DFT results

crystal; space group; system; method; remark; ΔV_rel (q = +2, EF = EV) [Å³]; ΔV_rel (q = +2, EF = EC) [Å³]
quartz (SiO2); P3221, trigonal; rhenium replacing silicon, lowest-energy structure taken separately for each charge; hybrid DFT (HSE06); not checked against measurements; 0.4; 34.1